Simulation summary

Formula & Symmetry & Case & Method & Remark & Formation energy [eV] \\
\hline
Sr$_{3}$P$_{2}$ & P$\bar{3}$m1 & point defect V$_{Sr}^{0}$ (12-fold site), 30-atom simulation cell, P-rich chemical potentials & SevenNet-l3i5 (machine-learned potential) & - & -0.37 \\
In$_{7}$GaTe$_{2}$Se$_{6}$ & Pm & point defect V$_{In}^{0}$ (site 2 of 7), 32 atoms per supercell, pure elements as reference & PBEsol+D3(BJ) & doubtful: it includes the strain energy of another functional's geometry & 2.44 \\
Ti2Rh9Zn & P4/mmm & neutral Ti vacancy, 48-atom cell, from the pure elements & HSE06 hybrid DFT & doubtful: it includes the strain energy of another functional's geometry & 5.51 \\
AuInSb & F$\bar{4}$3m & point defect Sb$_{Au}^{0}$, 48 atoms per supercell, pure elements as reference & OFR2 & doubtful: it includes the strain energy of another functional's geometry & 0.67 \\
Mg$_{3}$Cd$_{3}$Zn$_{2}$Se$_{8}$ & P$\bar{4}$ & point defect V$_{Mg}^{0}$ (site 2 of 2), 32 atoms per supercell, pure elements as reference & r2SCAN meta-GGA & - & 5.28 \\
Zr$_{5}$TiN$_{6}$ & P$\bar{3}$m1 & point defect V$_{N}^{0}$ (site 2 of 3), 36 atoms per supercell, pure elements as reference & HSE06 hybrid DFT & doubtful: it includes the strain energy of another functional's geometry & 2.77 \\
La$_{2}$Zn$_{3}$MnGe$_{4}$ & P$\bar{4}$m2 & point defect Mn$_{i}^{0}$, 30 atoms per supercell, pure elements as reference & DFT (PBEsol) & - & 1.83 \\
V$_{15}$Co & Cmmm & point defect v$_{V}^{0}$ (site 2 of 7), 32-atom simulation cell, Co-rich chemical potentials & SOGGA & doubtful: it includes the strain energy of another functional's geometry & 3.23 \\
Cd2P2O7 & P-1 & neutral O vacancy (site 1 of 7), 44-atom cell, from the pure elements & HSE06 hybrid DFT & doubtful: it includes the strain energy of another functional's geometry & 4.12 \\
HfMoN & P3m1 & point defect V$_{N}^{0}$, 27 atoms per supercell, pure elements as reference & DFT-LDA & doubtful: it includes the strain energy of another functional's geometry & 4.26 \\
MgY$_{2}$HfO$_{6}$ & R3 & point defect Y$_{Hf}^{0}$, 40 atoms per supercell, pure elements as reference & r2SCAN meta-GGA & doubtful & 3.73 \\
RuBr$_{3}$ & P6$_{3}$/mcm & point defect Br$_{i}^{0}$, 24-atom simulation cell, Ru-rich chemical potentials & HSE06 hybrid DFT & doubtful: it includes the strain energy of another functional's geometry & 2.39 \\